Calculated properties

Ti2RuNi2Pt5 (space group P4/mmm) | r2SCAN | density: 15.08 g/cm³ | mean distance to the nearest neighbour: 2.675 Å | lattice constant a: 2.759 Å | lattice constant c: 18.66 Å | mean distance from the Pt site to its first shell of neighbours: 2.803 Å
YCoAlGa (space group Cmc21) | r2SCAN | density: 5.843 g/cm³ | mean distance to the nearest neighbour: 2.529 Å | lattice constant a: 3.985 Å | lattice constant b: 10.12 Å | lattice constant c: 6.892 Å | mean distance from the Co site to its 9 nearest neighbours: 2.619 Å